{"compound": "Mg4Nb2O9", "space_group": "P321, No. 150", "system": "P321 chemical order, 50% hetero-pairs", "method": "MACE-MPA-0 (machine-learned potential)", "lowest ω_opt(Γ) (< 0 if imaginary) [cm⁻¹]": 27.33}
{"compound": "AgBC4As4", "space_group": "P-43m, No. 215", "method": "SevenNet-0 (machine-learned potential)", "lowest ω_opt(Γ) (< 0 if imaginary) [cm⁻¹]": -47.62}
{"compound": "NbCu2Co", "space_group": "P4/mmm, No. 123", "method": "DFT (r2SCAN)", "lowest ω_opt(Γ) (< 0 if imaginary) [cm⁻¹]": 110.5}
{"compound": "Hf3Ta3GeSi2", "space_group": "P-62m, No. 189", "method": "hybrid DFT (HSE06)", "lowest ω_opt(Γ) (< 0 if imaginary) [cm⁻¹]": -138.1}